Formula; Symmetry; Case; Functional; Remark; Result
BN; F-43m; recoiling N atom, bonded to 4 B, 184-atom cell at 0 K, kicked along [0.32 -0.48 1], 26° from pointing at a bonded neighbour, on a line that passes 0.6 Å from the N atom 4.4 Å ahead, one trajectory after a recoil of 56.3 eV; r2SCAN molecular dynamics; -; "kinetic energy of the struck atom (at 25.66 fs) 1.29 eV; kinetic energy of the struck atom (at 39.68 fs) 1.67 eV; kinetic energy of the struck atom (at 58.62 fs) 0.96 eV; kinetic energy of the struck atom (at 87.2 fs) 0.68 eV; kinetic energy of the struck atom (at 130.89 fs) 0.03 eV"
AlSb (aluminum antimonide); F-43m; Al recoil, bonded to 4 Sb, 144-atom cell at 0 K, kicked along [-1 1 0.2], 43° from pointing at a bonded neighbour, on a line that passes 0.6 Å from the Al atom 4.3 Å ahead, one trajectory after a recoil of 9.95 eV; r2SCAN molecular dynamics; -; "kinetic energy of the struck atom (at 36.41 fs) 5.46 eV; kinetic energy of the struck atom (at 54.12 fs) 3.43 eV; kinetic energy of the struck atom (at 82.91 fs) 1.84 eV; kinetic energy of the struck atom (at 122.26 fs) 1.01 eV; kinetic energy of the struck atom (at 179.82 fs) 0.28 eV; kinetic energy of the struck atom (at 272.34 fs) 0.08 eV"
Sb2Te3; -; recoiling Te atom, tetradymite structure, bonded to 3 Sb, 140-atom cell at 0 K, at r2SCAN+rVV10's lattice, kicked along [0.68 -1 0.32 0.05], 28° from pointing at a bonded neighbour, on a line that passes 1.2 Å from the Te atom 4.1 Å ahead, one trajectory after a recoil of 18.8 eV; r2SCAN molecular dynamics; -; kinetic energy of the struck atom (at 885 fs) 0.18 eV
Si2N2O; -; recoiling N atom, sinoite structure, axes c < b < a, bonded to 3 Si, 200-atom cell at 0 K, kicked about 3° off the line of one of its bonds, towards that neighbour, 3° from pointing at a bonded neighbour, 167° from the c axis, on a line that passes 0.1 Å from the Si atom 1.7 Å ahead, one trajectory after a recoil of 74 eV; r2SCAN molecular dynamics; -; "kinetic energy of the struck atom (at 26.08 fs) 5.55 eV; kinetic energy of the struck atom (at 38.86 fs) 2.39 eV; kinetic energy of the struck atom (at 58.28 fs) 0.73 eV; kinetic energy of the struck atom (at 88.49 fs) 0.13 eV; kinetic energy of the struck atom (at 130.7 fs) 0.27 eV; kinetic energy of the struck atom (at 195.63 fs) 0.02 eV"
GaP (gallium(III) phosphide); F-43m; P recoil, bonded to 4 Ga, 144-atom cell at 0 K, kicked about 3° off [100], 52° from pointing at a bonded neighbour, on a line that passes 1.8 Å from the Ga atom 4.2 Å ahead, one trajectory after a recoil of 13.1 eV; r2SCAN molecular dynamics; -; "kinetic energy of the struck atom (at 3.76 fs) 12.38 eV; kinetic energy of the struck atom (at 5.04 fs) 11.85 eV; kinetic energy of the struck atom (at 7.69 fs) 10.47 eV; kinetic energy of the struck atom (at 12.04 fs) 8.13 eV; kinetic energy of the struck atom (at 17.01 fs) 6.22 eV; kinetic energy of the struck atom (at 26.73 fs) 4.54 eV"
InGaZnO4; -; recoiling O atom, layered, Ga/Zn-ordered structure, axes b < a < c, bonded to 3 In and 1 Zn, 182-atom cell at 0 K, kicked along [0.54 -0.85 1], 38° from pointing at a bonded neighbour, on a line that passes 0.7 Å from the O atom 4.7 Å ahead, one trajectory after a recoil of 18.8 eV; r2SCAN molecular dynamics; may be off, as a trajectory didn't conserve energy well; "kinetic energy of the struck atom (at 314.1 fs) 0.04 eV; kinetic energy of the struck atom (at 467.85 fs) 0.04 eV"
WSe2 (tungsten diselenide); -; Se recoil, 2H polytype, bonded to 3 W, 150-atom cell at 0 K, at r2SCAN+rVV10's lattice, kicked along [-1 0.24 0.76 0.03], 38° from pointing at a bonded neighbour, on a line that passes 1.0 Å from the Se atom 3.1 Å ahead, one trajectory after a recoil of 27.1 eV; r2SCAN molecular dynamics; -; "kinetic energy of the struck atom (at 5.48 fs) 25.70 eV; kinetic energy of the struck atom (at 8.34 fs) 23.66 eV; kinetic energy of the struck atom (at 12.93 fs) 18.98 eV; kinetic energy of the struck atom (at 18.13 fs) 14.42 eV; kinetic energy of the struck atom (at 28.34 fs) 9.89 eV; kinetic energy of the struck atom (at 42.79 fs) 8.20 eV"
InGaAs2; -; recoiling Ga atom, CuAu-ordered zinc blende structure, bonded to 4 As, 144-atom cell at 0 K, kicked about 3° off [100], 51° from pointing at a bonded neighbour, on a line that passes 1.9 Å from the As atom 4.5 Å ahead, one trajectory after a recoil of 17.2 eV; r2SCAN molecular dynamics; -; kinetic energy of the struck atom (at 650.26 fs) 0.08 eV